DFT results

According to DFT-r2SCAN, an O atom (bonded to 2 In, 1 Ga and 1 Zn; 3.20 Å from the defect) at interstitial H (charge +1; as a hydroxyl; nearest metals Zn at 2.5 Å, In at 2.6 Å, Zn at 2.6 Å, In at 2.8 Å and In at 3.0 Å) in low-density non-crystalline InGaZnO4 (mass density 4.75 g/cm³) (remark: such values missed their lab check; a learned potential made the glass) has a nuclear quadrupole coupling constant C_Q of ¹⁷O of -1.69 MHz and an asymmetry parameter of the nuclear quadrupole interaction of 0.84. According to RPBE ΔSCF on r²SCAN+rVV10 geometries, a Si atom (in SiH3; bonded to 3 H, and to 2 Ni of the surface) of reacted SiH3Cl (split into SiH3 (on Ni) and Cl (on Al and Ni)) on bare NiAl(110) (coverage 1.08 per nm²) (remark: not checked against measurements; other products may be lower) has a chemical shift of the silicon 2p3/2 binding energy relative to silicon bound to 3 H and Cl in SiH3Cl vapour, after adding the work function that the surface has before adsorption of -3.63 eV. At the HSE06-D3(BJ) on r²SCAN+rVV10 geometries level, an antiparallel bilayer of WS2 in AbA AcA stacking (stacking written from the bottom layer up, anion sites capitalized) (remark: not checked against measurements; sensitive to the layer spacing, which this method didn't relax) shows a total energy referenced to the AbA BaB-stacked structure of 118.91 meV per unit cell. At the rev-vdW-DF2 level, N2 on NH-precovered Mo(110) (12.5 NH/nm²) (cell cross-section 1.12 nm^2) (remark: this method missed its lab check on clean surfaces) shows an adsorption energy ΔE_ads (exothermic negative) of -0.58 eV and a weakening of adsorption relative to the clean surface (positive if weaker) of 1.02 eV. At the rev-vdW-DF2 with spin-orbit coupling level, a 5-layer stack of BN in Ab Bc Cb Bc Cb stacking (stacking written from the bottom layer up, anion sites capitalized) (remark: not checked against measurements) shows a conduction band edge at M with respect to the vacuum level above the slab of -1.820 eV, a layer-projected weight of the conduction band minimum (CBM) on layer 1 from the bottom of 5 %, a layer-projected weight of the conduction band minimum (CBM) on layer 2 from the bottom of 22 %, a layer-projected weight of the conduction band minimum (CBM) on layer 3 from the bottom of 40 %, a layer-projected weight of the conduction band minimum (CBM) on layer 4 from the bottom of 26 % and a layer-projected weight of the conduction band minimum (CBM) on layer 5 from the bottom of 6 %. According to ωB97M-V//ωB97X-D3(BJ), gaseous MoOCl⁻ (anion of: chlorooxomolybdenum) (remark: a ground state's spin is unsure) has a spin multiplicity of the ground state of 3. At the DFT-r2SCAN level, lithium tantalum oxide (LiTaO3) (space group R3c) (LiNbO3-type, uniaxial tension along [10-11], other stress components relaxed) (remark: not checked against measurements; the functionals may not fail in the same way; in r2SCAN an instability sets in before the peak) shows a critical engineering strain εc at peak tensile stress of 18.9 %. At the HSE06-D3(BJ)//r²SCAN+rVV10 level, the reaction Zn* + 2 HCOOH(g) → Zn vacancy holding 2 H + Zn(HCOO)2(g) at a top Zn atom (originally bonded to 3 O) on bare (10-10) surface of wurtzite ZnO (1.34 nm^2 surface supercell) (remark: r2SCAN+rVV10 missed its lab check on which materials etch) shows an overall reaction energy per removed atom of -0.23 eV. According to PBEsol ΔSCF on r²SCAN+rVV10 geometries, a surface O atom (bonded to Si, and to Zr of the adsorbate; 0.4 Å below the adsorbate-free surface's top heavy atom) beside the adsorbed product of the step Zr-O-H* + Hf(NMe2)4 → Zr-O-Hf(NMe2)3* + HNMe2 (earlier: ZrCl4 binds at O-H and loses Cl as HCl, then H2O replaces the grafted group's Cl with OH, releasing HCl (three times)) on hydroxylated α-cristobalite SiO2(101) (single silanols, 4.9 OH/nm²) (surface concentration Γ = 0.61 nm⁻²) (remark: its lab check passed, but had no case like this; the product may have lower forms) has an O 1s binding energy (referenced to the vacuum level of the adsorbate-free surface, calibrated to one measured line) of 536.89 eV and an O 1s binding energy shift relative to the substrate peak of -1.05 eV. At the transition-state theory on PBEsol level, a single Ru adatom at a B step (with a triangular microfacet), with Mg in every third site of its edge, of Ru(0001) (remark: the same calculation in r2SCAN+rVV10 missed its lab check on barriers; the adatom is metastable, as it's lower once it enters or rearranges the surface; functionals disagree on its spin; the added element's arrangement is assumed) shows a hopping rate per path along the step edge, at its foot, at 25 °C of 1.5e-09 s⁻¹, a hopping rate per path along the step edge, at its foot, at 100 °C of 2.6e-05 s⁻¹, a hopping rate per path along the step edge, at its foot, at 250 °C of 1.8 s⁻¹ and a hopping rate per path along the step edge, at its foot, at 400 °C of 840 s⁻¹. According to r²SCAN+rVV10//rev-vdW-DF2, single-atom Zn adsorbate on the Rh(111) facet (remark: the same calculation in rev-vdW-DF2 missed its lab check; the slab's lower magnetic state isn't used) has an adsorption energy ΔE_ads (exothermic negative) of -2.13 eV and a formation energy relative to the Zn bulk phase of -0.45 eV. According to HSE06+D3(BJ)//r²SCAN+rVV10, Ti_4 on fully CH3-terminated Si(111) (one CH3 on each top Si atom) (not reacted with the substrate) (remark: the same calculation in r2SCAN+rVV10 missed its lab check; a much lower form may have been missed; rests on an intact structure that is metastable against reacting with the surface; the program warned about an electronic state; the flat form may be barely stable, or a saddle) has an energy of the heaped or upright form less the flat-lying form of -2.25 eV. At the r²SCAN + transition-state theory with r²SCAN vibrations level, titanium silicide (TiSi2) (space group Cmcm) (stoichiometric composition) (remark: this method missed its lab check on diffusion in compounds; leaves out a mechanism that could be faster; a lower path may exist) shows a diffusion activation energy Q of Ti along [100] for net transport, not tracer diffusion, at 300 °C of 4.20 eV, a log₁₀ of the a-axis Ti diffusivity for net mass transport (not the tracer diffusivity) in cm²/s at 100 °C of -56.1, a log₁₀ of the a-axis Ti diffusivity for net mass transport (not the tracer diffusivity) in cm²/s at 300 °C of -36.3, a log₁₀ of the a-axis Ti diffusivity for net mass transport (not the tracer diffusivity) in cm²/s at 400 °C of -30.8, a pre-exponential factor of the net-transport (not tracer) diffusion coefficient of Ti along a of 4 cm²/s and an activation volume for net-transport (non-tracer) diffusion of Ti along the a axis of 1.61 atomic volumes. According to PBEsol on r²SCAN geometries, the single Shockley stacking fault (3,1) on (0001) in SiC (space group P63mc) (polytype 4H, Zhdanov numbers along the outward normal of the Si face, biaxially compressed by 2% in-plane) (remark: not checked against measurements) has a planar fault energy of 18.7 mJ/m². At the r²SCAN with a full core hole level, an O atom (neighbours Ga at 1.88 Å (which has 4 O), Ga at 1.90 Å (4 O), Ga at 1.99 Å (5 O); 3.3 Å from the defect) at an O vacancy (charge +2; the missing O was bonded to 1 In, 1 Ga and 1 Zn; nearest metals Zn at 2.4 Å, In at 2.5 Å, Ga at 2.8 Å, Zn at 3.1 Å and Zn at 3.3 Å) in amorphous In-Ga-Zn-O (In:Ga:Zn = 1:3:2) (broadened by 1 eV, energy scale aligned to the experimental peak of ZnO) (remark: such values missed their lab check; a learned potential made the glass) shows an O K-edge XANES onset energy at σ = 0.25 Mb of 532.53 eV, an O K-edge XAS intensity-weighted average energy (IWAE, 528–548 eV) of 538.69 eV, a 1st peak energy in O K-XANES (of 3 peaks) of 534.6 eV, a photon energy of O K-edge absorption peak 2 of 3 of 540.3 eV and an O K-edge photoabsorption peak location (no. 3 of 3) of 542.5 eV. According to r²SCAN+rVV10, Si2H6/Si0.5Ge0.5(100)-p(2×2), bare surface, buckled dimers (coverage 0.82 per nm², reacted: split into SiH3 (on Si) and SiH3 (on Ge), 1 Si-Si bond opened) (remark: this method missed its lab check; one random arrangement of the alloy; other products may be lower) has a reactive adsorption energy from the gas (negative if exothermic) of -2.20 eV. According to DFT-HSE06, a regular Si-Si bond with added 2 F near the interface of Si4O5N2 on Si(001) (1.0 Å deep in Si, measured from interface 1) (remark: one site in one model; not checked against measurements) has a passivation energy E_pass vs. molecular F2 (EF = Ev + Eg/2 of Si, exothermic if negative) of -7.55 eV and a passivation reaction energy (negative if exothermic) from 2 HF, releasing H2 (Fermi level at mid-gap of Si) of -1.74 eV. At the ωB97M-V//ωB97X-D3(BJ) level, the bimolecular gas-phase exchange MoI4 + Si2H6 → MoHI3 + SiH3SiH2I (remark: not checked against measurements) shows a ΔHr(T = 298 K) of 39.4 kJ/mol, a molar Gibbs energy change on reaction at 100 °C and a pressure of 1 bar of 24.4 kJ/mol, a molar Gibbs energy change on reaction at 200 °C and a pressure of 1 bar of 19.8 kJ/mol, a molar Gibbs energy change on reaction at 300 °C and a pressure of 1 bar of 15.0 kJ/mol and a molar Gibbs energy change on reaction at 400 °C and a pressure of 1 bar of 10.1 kJ/mol. At the B2GP-PLYP-D3(BJ)//ωB97X-D3(BJ) level, the gas-phase dissociative electron attachment e⁻ + GeMe3(SiH3) → GeMe3⁻ + SiH3 (remark: not checked against measurements) shows a 0 K thermochemical limit for the reaction of 2.00 eV. According to PBE0-D3(BJ), the gas-phase reaction InMe2(NH2) → InMe2 + NH2 (remark: not checked against measurements) has a BDE at 298 K of 309.0 kJ/mol and a ΔS of reaction at T = 298 K and p = 1 bar of 154 J/(mol K). At the rev-vdW-DF2 level, SiClF3 adsorbed on Mo/Si-terminated tetragonal MoSi2(110) shows a shortest adsorbate-to-substrate Cl–Mo bond distance of 2.77 Å, an intra-adsorbate F–Si bond length of 1.58 Å and an intra-adsorbate Si–Cl bond length of 2.05 Å. At the DFT-r2SCAN level, a regular Ga-O bond near the interface of amorphous Al2O3 on amorphous In3GaZn2O8 (0.4 Å into the amorphous Al2O3 from interface 1, total charge 0, reaction: Ga-O + NH3 → Ga-NH2 + H-O) (remark: one path at one site in one model; not checked against measurements) shows an energy of the reaction-path starting point relative to the neutral site and NH3 at infinite separation of 0.14 eV. At the DFT-r2SCAN level, the point defect W_Hf in baddeleyite-type HfO2 (spin state with total moment 2 μB for defect charge -2 and 1 μB for defect charge -3, metastable form of the defect at charge -2) (remark: one charge is never the lowest (negative U); the same atoms are lower as another defect; this method missed its lab check) shows a trap level Et − Ev (2-/3-) of 4.34 eV and a trap depth Ec − Et (2-/3-) of 0.25 eV. According to HSE06 ΔSCF on r²SCAN+rVV10 geometries, a surface Zr atom (bonded to 6 O, and to O of the adsorbate; 1.3 Å below the adsorbate-free surface's top heavy atom; one of 2 alike) beside reacted HCOOH (split into CHO2 (on Zr) and H (on O)) on pristine (-111) facet of m-ZrO2 (surface concentration Γ = 0.75 nm⁻²) (remark: its lab check passed, but had no case like this; other products may be lower; less sure for a transition metal in a compound) has a Zr 3d5/2 binding energy shift relative to the substrate peak of 0.09 eV. According to ωB97X-D3(BJ), the gas-phase Rh(CH2CHCH2)3 + SiH2Cl2 ligand-exchange product complex before dissociation into RhH(CH2CHCH2)2 and SiHCl2CH2CHCH2 (total electron spin 0) has a Si–C distance (bond formed in the reaction) of 1.88 Å and a Mayer bond order (MBO) of the Si–C bond created during the reaction of 1.07. According to LAK on r²SCAN geometries, a Ga atom (neighbours O at 1.81, 1.90, 1.92 and 2.03 Å; nearest metal Ga at 2.84 Å; 2.18 Å from the defect) at an O vacancy holding one H (charge 0; as H on metal; the missing O was bonded to 2 Ga; nearest metals Ga at 1.2 Å, Ga at 2.2 Å, Ga at 3.2 Å, Ga at 3.5 Å and Ga at 3.5 Å) in amorphous Ga2O3 (remark: a learned potential made the glass; this form is never the stable one in HSE06) has a s-orbital spin population in the atom's PAW sphere of 0.009 electrons, an atomic p spin population (PAW sphere) of 0.014 electrons and a d-projected spin population within the atomic PAW sphere of 0.008 electrons. At the ωB97M-V//PBE0-D3(BJ) level, the gas-phase reaction Nb(NEt2)5 → Nb(NEt2)4 + NEt2 (remark: not checked against measurements) shows a BDE at 298 K of 188.7 kJ/mol, a ΔG_rxn at 298 K and 1 bar of 112 kJ/mol, a ΔG_rxn at 500 K and 1 bar of 63 kJ/mol and a ΔG_rxn at 700 K and 1 bar of 16 kJ/mol. According to rev-vdW-DF2, cyclo[CH2CHCHCHCHCH] adsorbed on Ru/Si-terminated CsCl-type RuSi(110) has a shortest adsorbate-to-substrate C–Ru bond distance of 2.29 Å, a shortest adsorbate-to-substrate C–Si bond distance of 1.97 Å and a largest C-C bond length inside the adsorbate of 1.52 Å. At the ωB97M-V//ωB97X-D3(BJ) level, gaseous PtOF2⁻ (anion of: difluorooxoplatinum) shows a spin multiplicity of the ground state of 2. According to r²SCAN+rVV10, AlCl3 adsorbed on bare cubic TaN(100), distorted (coverage 0.65 per nm², intact) (remark: the thin slab distorts; the surface is metastable, as it has a lower form) has a shortest Cl(adsorbate)-Ta(surface) bond length of 2.65 Å, a shortest Al(adsorbate)-N(surface) bond length of 1.83 Å and a maximum adsorption-induced Al–Cl bond length change of 0.139 Å. At the LAK + Boltzmann transport with a constant mean free path level, tantalum ruthenium phosphide (TaRuP) (space group Pnma) (crystal structure from r2SCAN, cell edges b, a, c in order of increasing length) (remark: the same calculation in r2SCAN missed its lab check; so anisotropic that a polycrystal's value can lie far from the mean) shows an apparent Hall density at T = 295 K based on the magnitude of the average RH of 6.21 ×10²² cm⁻³ and a carrier Hall mobility normalised to a mean free path of 1 nm at 295 K of 0.246 cm2/V·s. At the harmonic transition-state theory on rev-vdW-DF2 level, the elementary step Ir(C2H5)F5* + * → IrF5* + C2H5* on Ir(111) (remark: this method missed its lab check on barriers; only an estimate, as no saddle converged) shows a base-10 logarithm of the forward reaction rate constant in s⁻¹ at 200 °C of -2.2, a base-10 logarithm of the forward reaction rate constant in s⁻¹ at 300 °C of 0.4, a base-10 logarithm of the forward reaction rate constant in s⁻¹ at 400 °C of 2.2 and a log10 of the backward rate constant in site⁻¹ s⁻¹ at 300 °C and unit coverages of -2.8.